Simulation summary

According to r2SCAN, a neutral S self-interstitial in Y3SeS2 (space group No. 164) (24-atom cell) has a density of electronic states g(E) within roughly 0.4 eV on either side of the Fermi level of 0.407 states/eV per atom.